First-principles data

HI* → H* + I* on Cu(111) by RPBE//rev-vdW-DF2 (remark: the path may rise further; only an estimate, as no saddle converged; the reactant is unbound in this method, so this means little) -> activation barrier relative to the adsorbed reactant 0.00 eV